Simulation summary

Within r2SCAN+rVV10, SnPbO2 in P4mm (-4.5% (001) biaxial strain, out-of-plane dimension fixed) is found to have an elastic strain energy of 51.01 meV atom⁻¹ and a direction-averaged in-plane stress σ_ip (positive for tension) of -10.69 GPa.
Ag3Cd3Sn2 in Pmm2 was studied in DFT (PBEsol), where its density of states within about 0.2 eV of the Fermi energy equals 0.319 states/eV per atom.